Within hybrid DFT (HSE06), a Mn-for-Zr substitution in ordered Zr$_{0.75}$Ti$_{0.25}$O$_2$ [I-42m, #121] (Wyckoff position 4d (0, 0.5, 0.25)) is found to have a transition level above valence band (+2/+1) of 0.30 eV, a transition level below conduction band (+2/+1) of 4.83 eV, a transition level above valence band (+1/0) of 0.98 eV, a transition level below conduction band (+1/0) of 4.15 eV, a transition level above valence band (0/-1) of 1.79 eV and a transition level below conduction band (0/-1) of 3.34 eV.

A F-for-Te substitution in InGeTe$_3$ [R-3, #148] was studied in r2SCAN+rVV10 with HSE06 band edges, where its transition level above valence band (+1/-1) equals 0.68 eV and its transition level below conduction band (+1/-1) equals 0.47 eV.